DFT results

Compound, Symmetry, Case, Theory, "Energy difference between the lowest direct and fundamental quasiparticle gaps (G₀W₀, r²SCAN starting point) [eV]"
LiTaO2, P6_3/mmc, start: r²SCAN, G₀W₀@r2SCAN, 0.00